(0001)-oriented hexagonal La2O3 with a hydroxylated surface carrying 10.0 OH sites per nm², Hf atom (bonded to 4 Cl, and to 2 O of the surface) of intact adsorbed HfCl4, coverage 0.83 per nm² / r²SCAN ΔSCF on r²SCAN+rVV10 geometries (remark: not checked against measurements; one of several forms of this termination; the surface is metastable, as it has a lower form; a bond of the surface opens; a little less sure, as it converged slowly; less sure for a transition metal in a compound) / Hf 4f7/2 CLS relative to Hf coordinated to 4 Cl in an isolated HfCl4 molecule -3.98 eV / screening term in ΔE_B(Hf 4f7/2) relative to Hf bound to 4 Cl in HfCl4(g) -1.21 eV
Si–N bond-breaking reaction between H2F3⁻ and a cluster mimicking silicon nitride (Si(OH)2F-NHSiH3) under aqueous conditions, 3 further explicit waters, etchant at 1 mol/L, associative path / ωB97M-V/C-PCM//B3LYP-D4 (remark: this method missed its lab check; ωB97M-V's Si-N barriers are far below those from measured etch rates) / ΔG‡(25 °C, largest rise from reactants or any earlier minimum) 51.0 kJ mol⁻¹ / log10 of the Eyring rate constant per bond (s⁻¹) at 25 °C and 1 M etchant 3.9
V_O near the interface of nitrided SiO2 on Si(001), 0.9 Å into the Si from interface 1, at a site bonded to 2 Si / r²SCAN (remark: one site in one model; one charge is only metastable; the same calculation in HSE06 missed its lab check) / (0/-1) charge transition level above the Si VBM 2.62 eV / (0/-2) charge transition level above the Si VBM 1.92 eV / (-1/-2) charge transition level above the Si VBM 1.22 eV
product-side complex on the gas-phase ligand-exchange pathway from Ti(CH3)Cl3 + Al(C2H5)3 to Ti(C2H5)(CH3)Cl2 + Al(C2H5)2Cl, singlet / ωB97X-D3(BJ) / r(Al–Cl) for the bond made in the reaction 2.27 angstrom / Mayer bond order of the new Al–Cl bond made by the reaction 0.63
amorphous HfO2 with 6.7 F atoms/nm², surface Hf atom (bonded to 4 O and 2 F, and to N of the adsorbate; 3.3 Å below the adsorbate-free surface's top heavy atom) beside intact adsorbed N2H4, coverage 0.84 per nm² / r²SCAN on r²SCAN+rVV10 geometries (remark: one small patch, and a learned potential made the glass; the surface is metastable, as it has a lower form; a bond of the surface opens) / net Bader charge of the hafnium atom in the ground state 2.67 e / final-state partial charge on Hf from Bader analysis, including the charge of the core hole 2.82 e
the N-terminated rock-salt TaN(111) / fcc Al(111) junction, listed from the bottom up, matched at 13:16 surface cells, strained by up to 0.4%, each crystal's close-packed rows turned from the last one's by 14° / GGA-PBEsol (remark: the same calculation in r2SCAN missed its lab check; an idealized interface; a layer is distorted or partly rebuilt; counted to the lower form of the bare face) / interfacial work of adhesion between the TaN underlayer and the Al overlayer 1.76 J m⁻²
clean InP(110), O atom (bonded to H and C, and to In of the surface) of intact adsorbed iPrOH, coverage 0.68 per nm² / PBEsol ΔSCF on r²SCAN+rVV10 geometries (remark: not checked against measurements) / O 1s XPS chemical shift vs. O bonded to H and C in gaseous propan-2-ol -0.76 eV
Ta(110) bearing 0.8 terrace Cl per nm², etch step *Ta + *Cl → TaCl(g) (the Ta is an adatom, and takes Cl from the terrace), 1.23 nm² cell / transition-state theory on r²SCAN+rVV10 (remark: not checked against measurements; a higher saddle may lie on the way; the products lie above the transition state) / log10 of the rate constant for crossing the barrier (in s⁻¹) at 25 °C -0.9 / log10 of the rate constant for crossing the barrier (in s⁻¹) at 250 °C 5.0 / log10 of the rate constant for crossing the barrier (in s⁻¹) at 600 °C 8.2
the gas-phase dissociation Te(NEtMe)2 → Te(NEtMe) + NEtMe / CCSD(T)//ωB97X-D3(BJ) (remark: not checked against measurements) / bond dissociation energy at 0 K 1.83 eV
a-InGaZnO (In:Ga:Zn = 1:3:2), O atom (bonded to 1 In, 1 Ga and 2 Zn; 2.87 Å from the defect) at an O vacancy holding one H (charge +1; as H on metal; the missing O was bonded to 2 Ga and 2 Zn; nearest metals Zn at 1.7 Å, Ga at 1.9 Å, Ga at 2.3 Å, Zn at 2.4 Å and Ga at 3.4 Å) / HSE06 on r²SCAN geometries (remark: such values missed their lab check; a learned potential made the glass) / ¹⁷O QCC (C_Q) -2.60 MHz
clean Cu2O(111), surface Cu atom (bonded to O, and to C, O and Mo of the adsorbate; 0.7 Å below the adsorbate-free surface's top heavy atom) beside intact adsorbed Mo(CO)6, coverage 0.81 per nm² / HSE06 ΔSCF on r²SCAN+rVV10 geometries (remark: its lab check passed, but had no case like this; another termination may be more stable; the surface is metastable, as it has a lower form; partly dissociated, with a bond stretched by over 18%; includes a rearrangement of the slab; its calibration, in a metal, may not carry over; a bond of the surface opens; less sure for a transition metal in a compound) / Cu 2p3/2 BE (vs. E_vac of the adsorbate-free surface, one-point calibration to experiment) 938.21 eV
Si0.5Ge0.5(100) with all dimers as OH–Si–Ge–H, alternating in orientation along the row, C atom (in C4F6; bonded to F and 2 C, and to Ge of the surface) of reacted hexafluorobutadiene (inserted into a surface Ge-Si bond), coverage 0.82 per nm² / r²SCAN+rVV10 (remark: one random arrangement of the alloy; other products may be lower) / length of the C–F bond 1.41 angstrom / length of the shortest carbon–carbon bond 1.49 angstrom / d_max(C–C) 1.53 angstrom / C–Ge(surf) bond length 2.06 angstrom / vertical distance above the highest heavy atom of the adsorbate-free surface 0.1 angstrom
one additional C atom incorporated in an amorphous Ru72B28 matrix, mean over cells, without zero-point energy / r²SCAN (remark: not checked against measurements; for H in metallic glasses such barriers are mostly above the measured ones; a learned potential made the glass) / permeation barrier per C atom with respect to diamond 2.01 eV
amorphous Ga-Zn oxide (Ga:Zn = 2:1), O atom (bonded to 3 Ga; 3.05 Å from the defect) at an O vacancy holding one H (charge +1; as H on metal; the missing O was bonded to 3 Ga; nearest metals Ga at 1.8 Å, Ga at 1.9 Å, Ga at 2.8 Å, Ga at 3.5 Å and Ga at 3.7 Å) / LAK on r²SCAN geometries (remark: such values missed their lab check; a learned potential made the glass; includes a lasting rearrangement of the glass; the sign means little, as η is near 1) / ¹⁷O QCC (C_Q) 4.87 MHz
initial complex of Hf(C2H5)2F2 with Zn(C2H5)2 on the gas-phase ligand-exchange pathway to Hf(C2H5)3F + Zn(C2H5)F, singlet / ωB97M-V//ωB97X-D3(BJ) (remark: not checked against measurements) / relative enthalpy at 298 K (vs. separated reactants) -27.7 kJ mol⁻¹
non-crystalline In-Ga oxide of metal composition In:Ga = 3:1, In atom (with a share of the trapped electrons; neighbours O at 2.06, 2.08, 2.20 and 2.24 Å; nearest metal In at 3.01 Å; 1.96 Å from the defect) at an O vacancy (charge 0; the missing O was bonded to 3 In and 1 Ga; nearest metals In at 1.7 Å, In at 2.0 Å, Ga at 2.4 Å, In at 2.7 Å and In at 3.6 Å) / r²SCAN (remark: not checked against measurements; a learned potential made the glass; with the core hole its sign may differ) / initial-state contribution to the In 1s binding energy shift from the average over In atoms in the defect-free film 0.08 eV / initial-state In 1s core-level shift (CLS) from the same atom's binding energy in the pristine structure 0.35 eV